Calculated properties

Zr4Ca3BaO12 (space group P-42m) / DFT-r2SCAN (remark: doubtful) / hole effective mass mh* harmonically averaged over directions 1.112 m0